According to LAK on r²SCAN geometries, a Zn atom (bonded to 4 O; 3.44 Å from the defect) at an O vacancy (charge 0; the missing O was bonded to 2 Ga and 1 Zn; nearest metals Ga at 1.6 Å, Zn at 1.8 Å, Ga at 2.3 Å, Ga at 2.5 Å and Zn at 3.4 Å) in amorphous Ga-Zn oxide (Ga:Zn = 2:1) (remark: such values missed their lab check; a learned potential made the glass) has a ⁶⁷Zn NQCC (C_Q) of -24.4 MHz.
According to ωB97M-V/SMD//B3LYP-D4, TS2 of the aqueous Si(OH)$_{2}$F-OSi(OH)$_{3}$ + H2O reaction assisted by HF (Si–O cleavage, cluster model of SiO$_{2}$) (3 further explicit waters, etchant at 1 mol/L, associative path; at this point: H transfer) has a Si–O(leaving group) Wiberg bond index of 0.42, an intrinsic atomic orbital partial charge on the central silicon atom of 1.92 e and a net atomic charge of the leaving O from IAO population analysis of -0.93 e.
At the PBEsol on HSE06 geometries level, Ag on Zn's site next to a vacancy of O in wurtzite ZnO (P63mc) (charge 0, spin 1/2, about Cs symmetry, nucleus: O with 4 Zn at 1.94 to 2.00 Å, 4.35 Å from the atom with the most spin, mean of 2 alike) (remark: this charge is never the stable one) shows an isotropic ¹⁷O hyperfine constant A$_{iso}$ of -7.59 MHz, an anisotropic ¹⁷O hyperfine coupling constant b (A∥ = a + 2b) of -3.77 MHz, an oxygen-17 quadrupole coupling constant (QCC) of -0.78 MHz and an integrated spin magnetization in the atom's Voronoi volume of 0.024 electrons.
At the r²SCAN+rVV10//rev-vdW-DF2 level, SiH$_{3}$CH$_{3}$ adsorbed at 0.7 iPr-DAD nm⁻² precoverage on the Si-terminated CoSi$_{2}$(111) surface (1.49 nm² cell, iPr-dad: 1,4-diisopropyl-1,4-diazabutadiene) (remark: the same calculation in rev-vdW-DF2 missed its lab check on clean surfaces; the clean surface's cell may differ in width) shows a ΔΔE_ads vs. clean surface (positive = weaker binding) of -0.09 eV.